| Compound | Symmetry | Case | Method | Remark | Result |
|---|---|---|---|---|---|
| clean (0001) surface of ruthenium | - | N atom (in CH3N; bonded to C, and to 3 Ru of the surface) of the adsorbed product of the step NMe2* → NMe* + CH3* (earlier: NMe2 is adsorbed alone), adsorbate coverage of 0.99 per nm² | r²SCAN+rVV10 | the product may have lower forms | r(N-C) 1.46 angstrom; shortest adsorbate–surface N–Ru distance 2.00 angstrom; largest N(adsorbate)–Ru(surface) bond distance 2.01 angstrom; z coordinate relative to the highest non-hydrogen atom of the slab without adsorbate 1.2 angstrom |
| InGaZnO4 | P2/m | vacancy of Ga, Ga and Zn ordered in rows, charge 0, spin 1/2, about C1 symmetry, nucleus: In with 6 O at 2.13 to 2.22 Å, 4.74 Å from the atom with the most spin | r²SCAN on HSE06 geometries | the state is in doubt; the sign means little, as η is near 1 | ¹¹⁵In nuclear quadrupole coupling constant 142 MHz |
| bare TiN(100) surface | - | tricarbonyl(trimethylenemethane)ruthenium adsorbed on a full inhibitor layer of acetic acid (bound by AcOH → C2H3O2* + ½ H2; 5.6 per nm²), at a gas pressure of 10 Pa, in a 1.78 nm² simulation cell | transition-state theory on r²SCAN+rVV10 | not checked against measurements; with estimated vibrations | log10 of the equilibrium fractional coverage by the intact molecule at 250 °C, ignoring reactions -9.8 |
| monoclinic hafnium(IV) oxide | - | missing O atom (v_O), charge -2, spin 1, on the O site with 4 Hf at a mean 2.20 Å, about C1 symmetry, nucleus: Hf with 6 O at 2.10 to 2.26 Å, with the most spin | HSE06 | the ground state is unsure | Voronoi spin population of the atom 0.367 electrons; s-orbital spin population in the atom's PAW sphere 0.003 electrons; integrated p spin density inside the atomic PAW sphere 0.007 electrons; d-projected spin magnetization within the atom's PAW sphere 0.233 electrons |
| step in which adsorbed Sc(CH3)Cl2 and adsorbed H react to give adsorbed ScCl2 and adsorbed CH4 on Al/Sc-terminated Al3Sc(111) | - | - | harmonic transition-state theory on RPBE//rev-vdW-DF2 | the saddle is only one stage's, and another may be higher; DFT didn't follow the whole path | log10 k_fwd (s⁻¹ per site, unit coverages) at 200 °C 5.7; log10 k_fwd (s⁻¹ per site, unit coverages) at 300 °C 7.1; log10 k_fwd (s⁻¹ per site, unit coverages) at 400 °C 8.0; lg(k_rev/s⁻¹) at 300 °C, site-normalised, unit coverages 4.1 |
| interstitial H in amorphous In-Zn oxide (In:Zn = 1:1) | - | 162-atom sample no. 1 | r²SCAN + transition-state theory | a learned potential made the glass; the activation energy is too high, to judge by measurements | diffusion activation energy of the defect (charge state +1, 100–400 °C) 1.08 eV; log10 of the diffusion pre-exponential factor D0 in cm²/s, charge state +1, 100 to 400 °C -1.7 |
| hydroxylated monoclinic ZrO2(-111), with 4.5 bridging OH per nm² | - | Hf atom (in C6H18HfN3; bonded to 3 N, and to 2 O of the surface) of the adsorbed product of the step O-H* + Hf(NMe2)4 → O-Hf(NMe2)3* + HNMe2, coverage 0.75 per nm² | PBEsol ΔSCF on r²SCAN+rVV10 geometries | its lab check passed, but had no case like this; its calibration, in a metal, may not carry over; the product may have lower forms; less sure for a transition metal in a compound | EB(Hf 4f7/2) (adsorbate-free surface E_vac = 0, calibrated to one experimental line) 19.83 eV |
| non-crystalline HfO2 layer over a non-crystalline In2O3 underlayer | - | mean line of the regular O atoms inside the amorphous HfO2 in a stack | PBEsol ΔSCF on HSE06 geometries | one small model of the interface; includes this model's interface dipole | O 1s core level to amorphous In2O3 VBM energy separation (calibrated to one measured peak) 528.74 eV |
| the second intermediate in the aqueous cleavage of the Si-Si bond of Si(GeH3)(SiH3)(OH)-SiH3 (a cluster model of SiGe) by HF2⁻ | - | 3 further explicit waters, etchant at 1 mol/L, associative path; at this point: with the bond broken and a new group on the center | B3LYP-D4/C-PCM | - | length of the Si–Si bond to the leaving group 4.018 angstrom; internuclear separation R(Si–F) of the new bond 1.651 angstrom; angle θ between the newly formed bond and the bond to the leaving group (LG) 178 deg |
| the reaction SiH3SiH2* → SiH3* + SiH2* on Si-terminated CoSi2(111) | - | - | RPBE//rev-vdW-DF2 | not checked against measurements; a bond is so stretched that an adsorbate may be little more than its pieces | reaction energy relative to isolated adsorbed species, without coadsorbate interactions -0.35 eV |
| HNEtMe adsorbed on amorphous Al2O3 with 7.2 OH per nm² | - | undissociated, 0.90 molecules/nm² | r²SCAN+rVV10 | one small patch, and a learned potential made the glass; the surface is metastable, as it has a lower form | deformation energy of the surface 0.60 eV; E_def(adsorbate) 0.13 eV; interaction energy of the strained adsorbate and surface in the distortion/interaction analysis -2.23 eV; nonlocal vdW term of the adsorption energy -0.32 eV |
| Al(CH3)2Cl2 adsorbed on CoAl(110) exposing both Al and Co atoms | - | - | rev-vdW-DF2 | a bond is so stretched that an adsorbate may be little more than its pieces; a pose with a barely broken bond is lower; some starts fell apart, so it may be short-lived | d(Al_ads–Co_surf), shortest 2.59 angstrom; shortest Al_ads–Al_surf distance 2.94 angstrom; d(Cl_ads–Co_surf), shortest 2.34 angstrom; d(Cl_ads–Al_surf), shortest 2.47 angstrom; d_Al–C of the adsorbed species 1.98 angstrom |
| amorphous 2:3:1 indium-gallium-zinc oxide | - | Ga atom (neighbours O at 1.81, 1.81 and 1.84 Å; nearest metal In at 3.01 Å; 1.91 Å from the defect) with the most spin in its sphere at an O vacancy (charge +1; the missing O was bonded to 2 In and 2 Ga; nearest metals Ga at 1.9 Å, In at 2.0 Å, In at 2.6 Å, Ga at 2.7 Å and Zn at 3.0 Å) | r²SCAN | a learned potential made the glass; this form is never the stable one in HSE06 | s-orbital spin population in the atom's PAW sphere 0.060 electrons; p component of the local spin magnetization in the PAW sphere 0.086 electrons; local d spin magnetization in the PAW sphere 0.013 electrons |
| Al on Ga's site with added F near the interface of amorphous SiO2 on amorphous InGaZnO4 (model 2) | - | 4.1 Å into the amorphous InGaZnO4 from interface 1 | HSE06 | one site in one model; includes a wider rearrangement of the stack; not checked against measurements | Eb (positive if bound) vs. interstitial F 7.0 Å into amorphous InGaZnO4, EF at the valence band maximum of amorphous InGaZnO4 -0.60 eV; fluorine binding energy with respect to interstitial F 7.0 Å into amorphous InGaZnO4 (positive = bound), Fermi level in the middle of the amorphous InGaZnO4 band gap 0.11 eV; binding energy of F relative to interstitial F at 7.0 Å into the amorphous InGaZnO4, positive for bound, EF at the a-InGaZnO4 CBM 0.11 eV |
| amorphous 2:1:1 indium-gallium-zinc oxide | - | O atom (neighbours Zn at 1.93 Å (which has 4 O), Zn at 1.95 Å (4 O), In at 2.14 Å (6 O), Ga at 2.16 Å (5 O); 3.12 Å from the defect) at an O vacancy (charge 0; the missing O was bonded to 1 Ga and 2 Zn; nearest metals Ga at 1.6 Å, Zn at 1.6 Å, Zn at 2.8 Å, Zn at 3.0 Å and Zn at 3.3 Å) | r²SCAN with a full core hole | such values missed their lab check; a learned potential made the glass | O K-edge absorption onset shift relative to the same atom without the defect 0.25 eV; O K-edge absorption centroid shift relative to the same atom without the defect 0.23 eV |
| short-circuited metal-insulator-metal stack (metal: Pt(110), insulator: wurtzite Al0.67Sc0.33N(0001)) | - | 8 cation planes thick, ordered alloy with zigzag chains of the rarer cation, fcc Pt strained to fit the film, abrupt single-domain model, at the interface that the polarization points away from | r²SCAN+rVV10 | not checked against measurements; the electrode is strained by up to 6.5% | number of contacts from film N to electrode Pt, normalized by interface area 9.6 per nm²; shortest contact distance between film N and electrode Pt atoms 2.02 angstrom; average N–Pt contact length (N in the film, Pt in the electrode) 2.09 angstrom; number of contacts from film Al to electrode Pt, normalized by interface area 7.2 per nm²; shortest contact distance between film Al and electrode Pt atoms 2.69 angstrom; average Al–Pt contact length (Al in the film, Pt in the electrode) 2.88 angstrom |